B3LYP-D4/C-PCM predicts that the first intermediate in the aqueous cleavage of the Ge-Si bond of Ge(SiH3)(OH)2-SiH3 (a cluster model of SiGe) by water (4 further explicit waters, in pure water, associative path; at this point: adduct) has a germanium–silicon separation along the bond to the leaving group of 2.401 angstrom. HSE06 + one-dimensional multiphonon theory gives Li on Ga's site next to a vacancy of O in β-Ga2O3 [C2/m] (on the Ga site with 6 O neighbours at a mean 2.00 Å and the O site with 3 Ga neighbours at a mean 1.87 Å, net spin 1 μB at charge -1 and 0 μB at charge -2, in a metastable form at charge -1) (remark: one charge is never the lowest (negative U); such values missed their lab check badly, and real capture can be far faster) an electron-capture cross section of the -1 charge state at 300 K, direct multiphonon process of 3.3e-15 cm², an electron-capture cross section of the -1 charge state at 150 K, direct multiphonon process of 1.2e-15 cm², an electron-capture cross section of the -1 charge state at 450 K, direct multiphonon process of 4.6e-15 cm², a direct multiphonon rate coefficient for electron capture at T = 300 K into the defect with initial charge q = -1 of 7.3e-08 cm³/s and an E_a of the electron capture cross section around 300 K, defect initially in charge state -1 of 0.03 eV. RPBE on r2SCAN geometries gives beryllium diffusing by the vacancy mechanism in rhodium silicide (RhSi) [#62] (substitutional on the Si site, paired with a Si vacancy, b < a < c setting, chemical potentials limited by the elemental phases or spontaneous vacancy formation, competing compounds neglected) (remark: the same calculation in r2SCAN missed its lab check; diffusion in real samples may be far faster) a diffusion activation energy at the equilibrium vacancy concentration under Rh-rich conditions of 1.89 eV and a diffusion activation energy at the equilibrium vacancy concentration under Si-rich conditions of 3.47 eV. r2SCAN+rVV10 gives the reaction C2H5* + H* → C2H6(g) (recombinative desorption) at two neighbouring top atoms (Al-C2H5 and Al-H) on H/AlN(0001), with the reaction site excluded from the H coverage (3/4 ML H, 1.00 nm² supercell) (remark: the saddle covers only part of the step) a Bader net atomic charge on the reacting H atom, transition state of -0.29 e and a Bader net atomic charge on the reacting C atom, transition state of -0.55 e. binary-encounter-Bethe (BEB) theory on G0W0 levels//ωB97X-D3(BJ) gives gaseous GaMe3(PH3) (name: trimethyl(phosphine)gallium) (remark: this method missed its lab check) a total electron ionization (EI) cross-section maximum of 18.6 Å². optB88-vdW//rev-vdW-DF2 predicts that COOH adsorbed on Ru(101̄5) with a precoverage of 5.9 C₂H₅ nm⁻² (1.35 nm² of surface per periodic cell) (remark: the same calculation in rev-vdW-DF2 missed its lab check on clean surfaces; the layer rearranges into a higher form than its reference, and a lower one may exist; the layer has a lower arrangement that the search missed; the search may have missed a lower arrangement of the layer) has a formation energy E_f with respect to gaseous H₂O, CH₄ and H₂ of 1.30 eV and a shift in adsorption energy vs. the clean surface (positive if weaker) of 0.61 eV. GGA-PBEsol gives the band of the symmetric Co-O stretch of O bonded to two Co and Mo (one mode per cell) at the reacting site after the step MoO2Cl2 → MoO2Cl* + Cl* on uncovered (0001) face of cobalt (cell covering 0.8 square nanometres) (remark: such values missed their lab check in r2SCAN+rVV10; the product may have lower forms) a harm. freq. of 347 cm⁻¹. DD-r2SCAN + one-dimensional multiphonon theory with HSE06 coupling gives tantalum at an interstitial site (Taᵢ) in zinc-blende GaAs [#216] (M_tot = 3 μ_B at q = +2, M_tot = 2 μ_B at q = +1) (remark: from an extrapolated curve; other routes probably dominate; such values missed their lab check badly, and real capture can be far faster) an electron-capture cross section of the +2 charge state at 300 K, direct multiphonon process of 2.7e-16 cm². rev-vdW-DF2 gives the reaction H2O* + O* → 2 OH* on Ru/Si-terminated CsCl-type RuSi(110) precovered with 14.4 Si per nm² (0.97 nm² cell) (remark: this method missed its lab check on clean surfaces' barriers; the surface itself rearranges) an activation barrier from reactants adsorbed at infinite separation of 0.38 eV. r²SCAN predicts that a tantalum atom occupying a niobium lattice site (TaNb) in niobium nitride (Nb₂N) [#162] (element-rich limits at μ_i = μ_i(pure element) or where a vacancy formation energy reaches zero, other compounds neglected) (remark: not checked against measurements) has a solution energy of Ta under Nb-rich conditions, relative to bulk Ta of 0.01 eV and a solution energy of Ta under N-rich conditions, relative to bulk Ta of -1.56 eV. harmonic transition-state theory on RPBE//rev-vdW-DF2 gives the reaction MoO2(acac)2* → MoO2(CH3C(O)CHC(CH2)O)(acac)* + H* on Mo(321) precovered with 5.4 CO per nm² (1.67 nm² cell, acac: acetylacetonate) (remark: the surface itself rearranges; the layer rearranges into a higher form than its reference, and a lower one may exist; may be too fast, as any rise to the separated fragments isn't counted) a log₁₀ of the forward rate constant k_f (s⁻¹) at 200 °C of 1.7, a log₁₀ of the forward rate constant k_f (s⁻¹) at 300 °C of 3.7, a log₁₀ of the forward rate constant k_f (s⁻¹) at 400 °C of 5.1 and a log10 of the unblocked reaction probability per gas-surface encounter at 300 °C (no blocking by the layer) of -8.2. PBEsol on HSE06 geometries gives the gold–lithium complex (Au_Si–Liᵢ) in c-Si (charge -1, spin 1/2, about C1 symmetry, nucleus: Si with 4 Si at 2.36 to 2.37 Å, 3.86 Å from the atom with the most spin) (remark: the isotropic part lacks core polarization) an isotropic hyperfine constant a(²⁹Si) of -23.7 MHz and a ²⁹Si anisotropic hyperfine parameter b (with A∥ = a + 2b) of -3.79 MHz. PBE0-D3(BJ)/SMD//B3LYP-D4 with no outer waters predicts that the aqueous conversion of [Ba(C2H4NO2)(H2O)8]⁺ (capped square antiprismatic, singlet, ligand bound by 1 carboxyl O) to [Ba(C2H4NO2)(H2O)6]⁺ (capped trigonal prismatic, singlet, ligand bound by 1 carboxyl O) (balanced by liquid water; ligand, in any protonation state: glycinate) (remark: not checked against measurements) has a ΔG° at 25 °C of -10.6 kJ/mol. r²SCAN gives a magnesium atom occupying a silicon lattice site (MgSi) in Ti₃SiC₂ [#194] a Mg magnetic moment of 0 μB, a defect relaxation volume of 7.1 Å³, a shortest magnesium-titanium distance of 2.78 angstrom and a shortest magnesium-silicon distance of 2.96 angstrom. LAK on r2SCAN geometries gives an O atom (neighbours In at 2.21 Å (which has 6 O), In at 2.28 Å (6 O), In at 2.30 Å (5 O), In at 2.32 Å (4 O); 2.46 Å from the defect) at an O vacancy with one H 3.3 Å away (charge 0; as H on metal; the missing O was bonded to 3 In; the metals nearest to the vacant site are In at 1.6 Å, In at 2.1 Å, In at 2.4 Å, In at 3.1 Å and In at 3.8 Å) in In₂O₃ with an amorphous structure (remark: not checked against measurements; a learned potential made the glass; this form is never the stable one in HSE06) a ¹⁷O isotropic hyperfine coupling constant of -43.5 MHz, a ¹⁷O HFC tensor principal value of least magnitude of -33.4 MHz, an intermediate-magnitude ¹⁷O A-tensor principal component of -33.6 MHz and a largest-magnitude principal value of the ¹⁷O hyperfine tensor of -63.5 MHz. ωB97M-V//r2SCAN+rVV10 gives the reaction AlBr2* + F* + HBr(g) → AlBr3* + HF(g) at a top Al atom (originally bonded to 3 F and 3 O) on fluorinated α-Al₂O₃(0001), θ(F) = 10.2 nm⁻² (1.37 nm² supercell with the surface rebuilt) (remark: not checked against measurements; a state may be metastable; the surface has many rebuilt forms, and lower ones may exist) a ligand-uptake reaction energy of 0.63 eV. PBEsol on HSE06 geometries gives the lanthanum–tantalum complex (LaHf–TaHf) in monoclinic HfO₂ (charge +1, spin 1/2, about C1 symmetry, nucleus: Hf with 7 O at 2.03 to 2.28 Å, 3.89 Å from the atom with the most spin) (remark: the isotropic part lacks core polarization) an isotropic hyperfine coupling constant of ¹⁷⁷Hf of -0.01 MHz and a ¹⁷⁷Hf dipolar HFC A_dip (A∥ = A_iso + 2A_dip) of 3.08 MHz. HSE06 on r2SCAN geometries gives a Zn atom (bonded to 4 O at 1.92 to 2.00 Å) in amorphous GaZnO_x (Ga/Zn = 1/5) (no defects, quench #5) (remark: such values missed their lab check; a learned potential made the glass) a ⁶⁷Zn quadrupole coupling C_Q (eQV_zz/h) of -12.7 MHz. r²SCAN gives an O atom (bonded to 3 In and 1 Zn; to 3 In without the defect; 2.70 Å from the defect) at interstitial H (charge -1; as H on metal; nearest metals In at 2.0 Å, In at 2.1 Å, In at 2.8 Å, In at 3.0 Å and Zn at 3.0 Å) in amorphous In-Zn oxide (In:Zn = 2:1) (remark: not checked against measurements; a learned potential made the glass; usually not the lowest form at this charge; includes a lasting rearrangement of the glass; without the cell's charged background, about 0.2 eV higher per unit of positive charge; with the core hole its sign may differ) an O 1s BE shift (initial state only) vs. mean O BE of the defect-free film of 0.39 eV and an O 1s binding energy shift in the initial-state approximation, relative to the same atom without the defect of 0.22 eV. HSE predicts that interstitial O near the interface of Al2O3 on Al0.25Ga0.75N(0001) (0.5 Å into the Al0.25Ga0.75N from interface 1, the Ga face, (0001), of Al0.25Ga0.75N against Al2O3, bonded to 1 Al + 3 Ga at charge +2, bonded to 1 Al + 2 Ga at charge -2) (remark: one site in one model) has a total spin moment in charge state 0 of 0.00 μB, a d_min of the O atom (bond to N, q = 0) of 1.462 angstrom and a partial charge of the oxygen atom from intrinsic atomic orbitals, charge state 0 of -0.52 e. DFT-LDA predicts that a perovskite SrZrO₃ supercell of 8 formula units with 1 Zr vacancy and 2 O vacancies (lowest-energy config. found, stress = 0, SG P1, pseudocubic a ≤ b ≤ c) (remark: the same calculation in r2SCAN+rVV10 missed its lab check; the perovskite cell is partly reconstructed) has a frequency of the a-polarised soft phonon of 234 cm⁻¹, a soft-mode wavenumber along b of 226 cm⁻¹, a frequency of the soft mode polarized along c of 212 cm⁻¹, a fraction of the a-axis ionic permittivity due to the soft mode of 0.10, a relative weight of the soft mode in the phonon part of the permittivity (E ∥ b) of 0.12 and a soft-mode share of the c-axis lattice permittivity of 0.09. ωB97M-V/C-PCM//B3LYP-D4 predicts that water-induced Si–O bond rupture facilitated by aqueous NH₃ in the organosilicate low-k model compound Si(CH₃)₂(OH)-OSiH₃ (1 M etchant, 3 more waters treated explicitly, associative channel) (remark: this method missed its lab check) has a Gibbs free energy of activation ΔG‡ at 25 °C for the greatest climb from the reactants or any previously reached minimum of 85.8 kJ/mol and a log10 of the Eyring rate constant per bond (s⁻¹) at 25 °C and 1 M etchant of -2.2. PBEsol ΔSCF on r2SCAN+rVV10 geometries gives a C atom (in C5HF6O2; bonded to H and 2 C) of reacted hexafluoroacetylacetone (enol) (split into C5HF6O2 (on Y) and H (on O)) on bare bixbyite Y2O3(111) (coverage 0.52 per nm²) (remark: its lab check passed, but had no case like this; other products may be lower; less sure, as electrons probably drifted into a level that the hole pulls down) a C 1s BE (vs. E_vac of the adsorbate-free surface, one-point calibration to experiment) of 290.30 eV. DD-r2SCAN predicts that a rhodium atom occupying a tin lattice site (RhSn) in cassiterite (SnO₂) (M_tot = 1 μ_B at q = 0, M_tot = 0 μ_B at q = -1) (remark: such barriers missed their lab check, and real ones can be far lower) has a height of the crossing point above the initial-state minimum in the configuration coordinate diagram, electron capture at q = 0 of 0.12 eV, a ΔE_b for e⁻ capture (Marcus), initial charge state 0 of 0.13 eV, a classical hole trapping barrier from configuration-coordinate potential energy curves, defect charge -1 before capture of 1.41 eV and a nonradiative hole capture barrier in the Marcus approximation, charge state -1 before capture of 1.28 eV.